Simulation summary

| Formula | Symmetry | Functional | DOS within ~0.4 eV of EF [states/eV per atom] |
|---|---|---|---|
| Zr2SeS | P2_1/m | r2SCAN | 0.547 |